r²SCAN predicts that Pt2LuSi2 (P4/nmm, #129) has a CIE 1976 lightness of 71, a colour parameter a* of 1, a yellowness (b*) of 5 and a CIELAB chroma of 5.
r2SCAN+U gives Ni4Ag3SrO12 (Im-3, #204) a net magnetization of 0.15 μB per atom.
r2SCAN shifted to the HSE06 gap predicts that TlCdN3O6 (R3, #146) has a RI (long-wavelength limit) of 1.83, an electronic dielectric constant of 3.35, a n(589 nm) of 1.87, a long-wavelength refractive-index anisotropy of 0.004, a double refraction for 589 nm light of 0.007 and a constringence of 26.
r2SCAN+rVV10 predicts that HfI2Cl2 (P2/c, #13) has an average Bader volume per Hf atom of 12.8 Å3, an average Bader volume per I atom of 50.0 Å3 and an average Bader volume per Cl atom of 29.5 Å3.
r2SCAN+U gives Ni5SbP6O24 (R3, #146) a stiffness coefficient c15 of 0.2 GPa.
r²SCAN predicts that Pd6ZrSi4 (P-6m2, #187) has a σ_abs/V for a small spherical nanoparticle in water at λ = 400–700 nm of 13 μm²/μm³ and a σ_abs/V for a small spherical nanoparticle in water at λ = 700–1350 nm of 5.3 μm²/μm³.
r²SCAN gives SrCuIn4 (Cmcm) a width of the hyperbolic frequency range of 0.00 eV and an avg. Im ε_inter for λ from 800 to 2500 nm of 60.
r²SCAN gives Cu2Mg4Ca (Cmmm, #65) a V/N of 21.1 Å³/atom.
r²SCAN predicts that InZnLa2 (P4/mmm, #123) has a DOS at the Fermi level of 0.82 per eV per atom.
r2SCAN+rVV10 gives HgRbICl2 (Pmmn, #59) a ΔE_f of -1.25 eV/atom.
r2SCAN+U gives PuAc3O7 (Cmcm, #63) a nearest-neighbour Pu–O distance of 2.13 Å and a nearest-neighbour Ac–O distance of 2.44 Å.
r²SCAN predicts that VNi2Ir8 (C2/m) has a theoretical band gap with SOC of 0.00 eV.
r2SCAN+rVV10 predicts that Pa3CeK3Se8 (R-3m, #166) has a D(E_F) with spin-orbit interaction of 0.61 per eV per atom.
r2SCAN+rVV10 predicts that TlK2RbBr6 (R3, #146) has an average Bader volume per Rb atom of 28.5 Å3, an average Bader volume per K atom of 22.6 Å3, an average Bader volume per Tl atom of 19.6 Å3 and an average Bader volume per Br atom of 43.8 Å3.
r2SCAN+rVV10 predicts that Ba8P5At (I-4) has an ab-plane effective electron mass of 1.1 m0 and a m_e* along c of 0.30 m0.
r²SCAN predicts that Sr6Ge2N (P2_1/c, #14) has a stiffness coefficient c11 of 52.2 GPa, a stiffness coefficient c12 of 17.7 GPa, a stiffness coefficient c13 of 17.1 GPa, a stiffness coefficient c22 of 32.9 GPa, a stiffness coefficient c23 of 15.6 GPa and a stiffness coefficient c33 of 54.3 GPa.
r²SCAN gives gamma-trilithium vanadate an electron density-of-states effective mass of 25 m0, an electron effective density of states (Nc) at room temperature of 3.1e+21 cm⁻³, a CB1–CB2 separation of 0.00 eV, a hole effective mass of 6.1 m0, a hole DOS effective mass of 14 m0 and a valence band effective density of states N_v at room temperature of 1.4e+21 cm⁻³.
r²SCAN gives TiNi3Se2S2 (Cmm2, #35) a V/N of 19.6 Å³/atom.
r2SCAN+rVV10 shifted to the HSE06 gap gives Li2SnGeBr6 (R3) an E_onset (direct absorption, α = 1/μm) of 3.75 eV, a theoretical onset–gap separation (E_onset − E_gap) of 0.11 eV, an E_onset (direct absorption, α = 10/μm) of 3.95 eV, a direct optical absorption coefficient α at λ = 589 nm of 0.00 per μm and a η_max of an ideal 0.5 μm thick solar cell (direct transitions only) of 0.4 %.
r²SCAN predicts that Ga4ZnCo (Ibam, #72) has an EFG tensor eigenvalue V_zz for Co of -2.27 ×10²¹ V/m², a η_Q(Co) of 0.17, a magnitude of e²qQ/h at the Co site of 23.0 MHz, a highest ν_NQR(Co) of 4.92 MHz, an EFG tensor eigenvalue V_zz for Zn of 8.84 ×10²¹ V/m² and a η_Q(Zn) of 0.19.
r²SCAN gives NiCoY (P-6m2, #187) a plasma frequency ω_p of 1.82 eV, a square root of the mean-square Fermi velocity of 3.05 ×10⁵ m/s, an electrical resistivity times electron MFP of 47.6 ×10⁻¹⁶ Ω m², an ω_p,min of 1.60 eV, an ω_p,max of 1.92 eV and a ρ × λ (best axis) of 45.8 ×10⁻¹⁶ Ω m².
r2SCAN + SOC predicts that SrMg2Al2N4 (Cm) has a valence-band spin splitting Δ_v of 3 meV and a spin splitting of the conduction band of 0.00 meV.
r²SCAN predicts that Cu2YSi2 (I4/mmm, #139) has a ρ × λ (worst axis) of 17.0 ×10⁻¹⁶ Ω m².
r²SCAN predicts that Ga6AuLa (P4/mmm, #123) has a ΔE_f of -0.47 eV/atom.
r2SCAN+rVV10 shifted to the HSE06 gap gives K8Sb2Po (Immm, #71) a theoretical onset–gap separation (E_onset − E_gap) of 0.21 eV, an E_onset (direct absorption, α = 10/μm) of 2.11 eV, a direct optical absorption coefficient α at λ = 589 nm of 10 per μm and a η_max of an ideal 0.5 μm thick solar cell (direct transitions only) of 27.1 %.
r²SCAN gives GaNi6Mg5 (Immm, #71) a ρ × λ (worst axis) of 14.4 ×10⁻¹⁶ Ω m² and a current spin polarisation P of 50 %.
r2SCAN+rVV10 predicts that BiLa4As2Te (P2/m, #10) has a stiffness coefficient c44 of 53.3 GPa, a stiffness coefficient c55 of 53.5 GPa, a stiffness coefficient c66 of 38.6 GPa, a stiffness coefficient c15 of -21.0 GPa, a stiffness coefficient c25 of 20.6 GPa and a stiffness coefficient c35 of -0.4 GPa.
r²SCAN gives Hf2ZrNi3PdAs4 (Pm) a ΔE_f of -0.82 eV/atom.
r2SCAN+U+rVV10 predicts that Re2VO9 (Cmc2_1, #36) has a largest magnetic moment from the spin density integrated over an atomic sphere of 0.67 μB and an energy by which the best altermagnetic configuration is favored over the best non-altermagnetic one of -6.3 meV per magnetic atom.
r²SCAN gives BiIrTi6 (Pm-3, #200) a Ti–Ti nearest-neighbor distance of 2.40 Å, a nearest-neighbour Ti–Ir distance of 2.84 Å and a nearest-neighbour Ti–Bi distance of 2.91 Å.
r²SCAN predicts that ZrSc2Se (Cmcm, #63) has a shear modulus μ of 56.7 GPa, a Young modulus of 140 GPa, a Poisson ratio of 0.24, a ρ_calc of 5.20 g/cc, a bulk modulus of elasticity of 87.9 GPa and a universal elastic anisotropy (A_U) of 0.27.
r²SCAN predicts that CaIr2Al2 (P4/nmm) has a CIE 1976 lightness of 80, a colour parameter a* of -2, a yellowness (b*) of 1 and a CIELAB chroma of 2.